With r2SCAN, we obtain for altaite (PbTe) a density of 7.971 g/cm³, a mean distance to the nearest neighbour of 3.267 Å, a lattice constant a of 6.534 Å and a mean distance from the Pb site to its 6 nearest neighbours of 3.267 Å. Measurements on it find a density of 8.16 g/cm³ (altaite, 293 K) and a = 6.46 Å (single crystal, 300 K).
Calculations on Na2CuClBr2 in P3m1 with PBE+D3(BJ) yield a density of 3.856 g/cm³, a mean distance to the nearest neighbour of 2.741 Å, a lattice constant a of 3.968 Å, a lattice constant c of 9.626 Å and a mean distance from the Na site to its 3 nearest neighbours of 2.813 Å.
Calculations on CaMg2AsBi in P3m1 with PBEsol yield a density of 4.740 g/cm³, a mean distance to the nearest neighbour of 2.816 Å, a lattice constant a of 4.535 Å, a lattice constant c of 7.329 Å and a mean distance from the As site to its 7 nearest neighbours of 2.892 Å.
Calculations on Mn3Ni3Sn2 intermetallic in P4mm with PBEsol yield a density of 9.065 g/cm³, a mean distance to the nearest neighbour of 2.608 Å, a lattice constant a of 3.760 Å, a lattice constant c of 7.492 Å and a mean distance from the Ni site to its 12 nearest neighbours of 2.641 Å.